Computed values

With r²SCAN+rVV10 with HSE06 band edges, we obtain for N on Se's site in BaSe3 in P-421m (site 2c at 0 0.5 0.17, in the growth that favours it most) a formation energy with Fermi level in mid gap of 3.65 eV.